{"formula": "Mn substituting for Si at the coincidence interface of C54 TiSi2(001) with Ta-terminated WC-type TaN(0001)", "case": "one solute atom per 1.38 nm², matched at 7:19 surface cells, rotated by 4.2°, TaN strained by -1.2% and -1.8%, with a the shortest axis and c the longest", "xc": "DFT (r2SCAN)", "remark": "not checked against measurements; an idealized interface, with no sites tried inside the TaN; may depend strongly on the coverage; the host has moments that may be an artifact; the conductor would break within itself first", "ΔEFS of a substitutional solute, bulk TiSi₂ site to TiSi₂ fracture surface (negative if bound) [eV]": -1.78}